First-principles data

BePtSc (space group P6$_3$/mmc), non-spin-polarized
functional: r²SCAN
shear modulus: 31 GPa
Young's modulus E: 86 GPa

TcP$_4$ (space group Pbca)
functional: r²SCAN
formation energy from the elements: -0.49 eV atom⁻¹

SiHS (space group Fdd2)
functional: G0W0 with the Bethe-Salpeter equation (from r²SCAN)
computed optical gap E$_{opt}$ from G_0W_0 plus the Bethe-Salpeter equation: 4.50 eV
lowest G₀W₀-BSE excitation energy at Q = 0: 4.57 eV
computed E$_b$ of the optical-gap exciton: 0.75 eV

BiBa$_2$Te (space group I4$_1$/amd)
functional: r²SCAN+rVV10
volume per atom: 47.3 Å³ per atom

Nb$_2$Pu$_3$U$_2$O$_{12}$ (space group C2/m)
functional: r²SCAN
volume per atom: 14.5 Å³ per atom

Bi$_4$NiLa$_2$ (space group P$\bar{4}$m2)
functional: r²SCAN+rVV10
ρ$_{calc}$: 9.52 g/cc
cohesion energy: 4.12 eV atom⁻¹
N(E$_F$): 0.51 per eV per atom

Ta$_2$CaCs$_2$O$_7$ (space group Fmm2)
functional: HSE06
computed band gap: 3.88 eV

Ni$_4$K$_3$O$_8$ (space group R$\bar{3}$m)
functional: r²SCAN+rVV10
computed band gap: 0.00 eV

InAu$_3$ (space group Pm$\bar{3}$m)
functional: r²SCAN
ρ$_{calc}$: 15.93 g/cc
decomposition energy ΔE$_d$ (compound minus competing phases): 25 meV per atom
cohesion energy: 3.28 eV atom⁻¹
N(E$_F$): 0.30 per eV per atom

Os$_2$GaO$_6$ (space group P2$_1$/c)
functional: r²SCAN
remark: the magnetic order is undecided
maximum local magnetic moment: 0.39 Bohr magnetons
J$_s$: 0.00 T
magnitude of the spin polarisation of the Fermi-level density of states: 0.0 %
energy of the lowest non-ferromagnetic order relative to the ferromagnetic state: -3.3 meV per magnetic atom

YI$_3$ (space group R$\bar{3}$)
functional: r²SCAN+rVV10
ρ$_{calc}$: 4.62 g/cc
decomposition energy ΔE$_d$ (compound minus competing phases): -213 meV per atom
cohesion energy: 3.80 eV atom⁻¹
lab value: density = 4.62 g/cm³ (trigonal), cohesive energy = 3.46 eV per atom (heats of formation)

Mn2Os (space group I4/mmm)
functional: r²SCAN
magnetization M: 0.00 μ_B/atom

W$_3$Se$_2$Br$_{12}$ (space group C2/m)
functional: HSE06
computed band gap: 1.23 eV

cubic WNa$_2$O$_4$
functional: HSE06
computed band gap: 6.76 eV

Ni$_2$NaO$_4$ (space group P2$_1$/m)
functional: r²SCAN
remark: the magnetic order is undecided
magnetization M: 0.14 μ_B/atom

Ir2AsPS2 (space group P21)
functional: HSE06
computed band gap: 2.51 eV

MnSr$_2$OF$_5$ (space group C2/m)
functional: r²SCAN+U
volume per atom: 14.2 Å³ per atom

MgLi$_2$S$_2$ (space group P$\bar{3}$m1)
functional: r²SCAN
ρ$_{calc}$: 2.12 g/cc
decomposition energy ΔE$_d$ (compound minus competing phases): 24 meV per atom
cohesion energy: 3.71 eV atom⁻¹

MgS$_2$O$_7$ (space group Cmcm)
functional: r²SCAN
computed band gap: 6.49 eV

Ca5Pd3O12 (space group P-62m)
functional: PBEsol
magnetization M: 0.08 μ_B/atom

Cr$_3$Be$_4$O$_{13}$ (space group P$\bar{4}$)
functional: r²SCAN
formation energy from the elements: -2.13 eV atom⁻¹

YCa$_2$AgSe$_4$ (space group Cmmm)
functional: r²SCAN
formation energy from the elements: -1.86 eV atom⁻¹

Co$_4$Gd$_2$Ba$_2$O$_{11}$ (space group Pmmm)
functional: r²SCAN
magnetization M: 0.23 μ_B/atom

Ni3Re4O12 (space group Im-3)
functional: PBE
shear modulus: 91 GPa
Young's modulus E: 244 GPa

P$_4$I$_8$N$_2$H$_6$ (space group P1)
functional: r²SCAN+D4
formation energy from the elements: -0.15 eV atom⁻¹

La$_4$CNTeCl$_3$ (space group R3m), compare: mixture
functional: BEEF-vdW
E$_f$ (BEEF-vdW): -1.489 eV atom⁻¹
BEEF-vdW ensemble spread in E$_{form}$: 0.157 eV atom⁻¹
spread in the energy relative to the mixture of competing phases: 28 meV per atom
fraction of ensemble samples in which its formation from the competing phases is energetically favourable: 0.0 %

ScCoSi (space group Pnma)
functional: r²SCAN
volume per atom: 14.4 Å³ per atom

RbK3Mn3F11 (space group Amm2)
functional: r²SCAN+U
remark: the magnetic order is undecided
maximum local magnetic moment: 4.14 Bohr magnetons
J$_s$: 0.00 T
magnitude of the spin polarisation of the Fermi-level density of states: 0.0 %
energy of the lowest non-ferromagnetic order relative to the ferromagnetic state: -7 meV per magnetic atom

POI$_2$Br (space group C2/m)
functional: rev-vdW-DF2
magnetization M: 0.00 μ_B/atom

Mo$_2$KO$_6$ (space group P4/mmm)
functional: r²SCAN+U
magnetization M: 0.00 μ_B/atom

InAg$_3$Tl$_2$Te$_4$ (space group Pmc2$_1$)
functional: r²SCAN+rVV10
formation energy from the elements: -0.25 eV atom⁻¹

Na4MoFe2As4 (space group P-42m)
functional: r²SCAN+rVV10
maximum local magnetic moment: 2.80 Bohr magnetons
J$_s$: 0.00 T
energy of the lowest non-ferromagnetic order relative to the ferromagnetic state: -85.4 meV per magnetic atom